With PBEsol ΔSCF on r2SCAN+rVV10 geometries, we obtain for a surface Cu atom (bonded to O, and to O of the adsorbate; 0.6 Å below the adsorbate-free surface's top heavy atom) beside intact adsorbed HCOOH on clean Cu2O(111) (adsorbed at an areal density of 0.81/nm²) (remark: its lab check passed, but had no case like this; another termination may be more stable; the surface is metastable, as it has a lower form; partly dissociated, with a bond stretched by over 18%; includes a rearrangement of the slab; less sure for a transition metal in a compound) a XPS chemical shift of Cu 2p3/2 from the substrate component of 0.22 eV.